First-principles data

Task: estimate the HSE06 on r2SCAN+rVV10 geometries result for monolayer Ga<sub>2</sub>S<sub>2</sub>Se in the α-In<sub>2</sub>Se<sub>3</sub> structure with atomic sequence S–Ga–S–Ga–Se from bottom to top (relaxed from a polar start, fourfold metal below and sixfold above) (remark: not checked against measurements).
Answer: out-of-plane 2D polarization (positive upward) -11.99 pC/m and vacuum-to-vacuum electrostatic potential step (top minus bottom) -1.354 V